Simulation summary

CaIrCuZn (R3m); PBEsol+U; theoretical electronic band gap 0.0 eV